At the r2SCAN+SOC level, the (11-20) surface of rhombohedral calcium bismuth sulfide (Ca2BiS) (#166) (d_slab = 4.0 Å) (remark: doubtful) shows a work function Φ of 3.21 eV. At the PET-OMat-S (machine-learned potential) level, cubic Hf-Ir-Zn compound HfIr2Zn(110) surface (#225) (d_slab = 8.8 Å) shows a surface formation energy of 1.90 J m⁻². At the HSE12s level, PbSnS2 (P3m1) shows a density of electronic states g(E) within roughly 0.4 eV on either side of the Fermi level of 0.015 states/eV per atom. According to rVV10, a two-dimensional structure of monoclinic ordered Hf0.5Ti0.5VSe4 (#12) (2L) has a cleaving energy of 0.46 J m⁻². At the HSE06 level, the (110) surface of Y2SiS (I41/amd) (9.9 Å film) (remark: doubtful: it includes the strain energy of another functional's geometry) shows a surface formation energy of 1.46 J m⁻². According to GAM, monoclinic Y6P5As(010) surface (#12) (d_slab = 17.9 Å) has a density of electronic states g(E) within roughly 0.2 eV on either side of the Fermi level of 0.174 states/eV per atom. According to HSE06, monoclinic MgSiPAs(010) surface (#9) (d_slab = 16.5 Å) has an E_vac − E_CBM of 4.09 eV. According to HSE06, a Ta_Y center in tetragonal yttrium ruthenium silver carbide (Y2RuAgC) (#123) (1-in-12 replacement) has a density of electronic states g(E) within roughly 0.4 eV on either side of the Fermi level of 0.338 states/eV per atom.